## gaseous MoHCl4, name: tetrachlorohydridomolybdenum
ωB97M-V//ωB97X-D3(BJ) results
Mo-centred 4d character of the orbital holding the additional electron in the structurally relaxed anion: 66 %
Cl-centred 3p character of the orbital holding the additional electron in the structurally relaxed anion: 30 %
r.m.s. radius of the attached electron's orbital in the geometry-optimised anion: 1.7 angstrom

## gaseous MoBr3, name: molybdenum tribromide
ωB97M-V//ωB97X-D3(BJ) results
Mo-centred 4d character of the orbital holding the additional electron in the structurally relaxed anion: 63 %
Br-centred 4p character of the orbital holding the additional electron in the structurally relaxed anion: 33 %
r.m.s. radius of the attached electron's orbital in the geometry-optimised anion: 1.9 angstrom

## gaseous MoBr4, name: molybdenum tetrabromide
ωB97M-V//ωB97X-D3(BJ) results
Mo-centred 4d character of the orbital holding the additional electron in the structurally relaxed anion: 62 %
Br-centred 4p character of the orbital holding the additional electron in the structurally relaxed anion: 34 %
r.m.s. radius of the attached electron's orbital in the geometry-optimised anion: 1.9 angstrom

## gaseous MoMe(CO), name: carbonyl(methyl)molybdenum
ωB97M-V//ωB97X-D3(BJ) results
remark: a ground state's spin is unsure
Mo-centred 4d character of the orbital holding the additional electron in the structurally relaxed anion: 44 %
C-centred 2p character of the orbital holding the additional electron in the structurally relaxed anion: 32 %
O-centred 2p character of the orbital holding the additional electron in the structurally relaxed anion: 20 %
proportion of the added electron's orbital lying outside the occupied shells of the free atoms at the optimized anion geometry: 4 %
r.m.s. radius of the attached electron's orbital in the geometry-optimised anion: 1.7 angstrom

## gaseous Mo(NtBu)2Me2, name: bis(tert-butylimido)dimethylmolybdenum
ωB97M-V//ωB97X-D3(BJ) results
Mo-centred 4d character of the orbital holding the additional electron in the structurally relaxed anion: 69 %
N-centred 2p character of the orbital holding the additional electron in the structurally relaxed anion: 14 %
H-centred 1s character of the orbital holding the additional electron in the structurally relaxed anion: 5 %
C-centred 2p character of the orbital holding the additional electron in the structurally relaxed anion: 5 %
r.m.s. radius of the attached electron's orbital in the geometry-optimised anion: 1.6 angstrom

## gaseous MoCl3(OtBu), name: (tert-butoxo)trichloromolybdenum
ωB97M-V//ωB97X-D3(BJ) results
Mo-centred 4d character of the orbital holding the additional electron in the structurally relaxed anion: 67 %
Cl-centred 3p character of the orbital holding the additional electron in the structurally relaxed anion: 21 %
O-centred 2p character of the orbital holding the additional electron in the structurally relaxed anion: 6 %
proportion of the added electron's orbital lying outside the occupied shells of the free atoms at the optimized anion geometry: 4 %
r.m.s. radius of the attached electron's orbital in the geometry-optimised anion: 1.7 angstrom

## gaseous Mo(NtBu)2F2, name: bis(tert-butylimido)difluoromolybdenum
ωB97M-V//ωB97X-D3(BJ) results
Mo-centred 4d character of the orbital holding the additional electron in the structurally relaxed anion: 64 %
F-centred 2p character of the orbital holding the additional electron in the structurally relaxed anion: 12 %
Mo-centred 5s character of the orbital holding the additional electron in the structurally relaxed anion: 8 %
N-centred 2p character of the orbital holding the additional electron in the structurally relaxed anion: 7 %
proportion of the added electron's orbital lying outside the occupied shells of the free atoms at the optimized anion geometry: 5 %
r.m.s. radius of the attached electron's orbital in the geometry-optimised anion: 1.5 angstrom

## gaseous MoCl5(SMe), name: pentachloro(methanethiolato)molybdenum
ωB97M-V//ωB97X-D3(BJ) results
Mo-centred 4d character of the orbital holding the additional electron in the structurally relaxed anion: 62 %
Cl-centred 3p character of the orbital holding the additional electron in the structurally relaxed anion: 32 %
r.m.s. radius of the attached electron's orbital in the geometry-optimised anion: 1.8 angstrom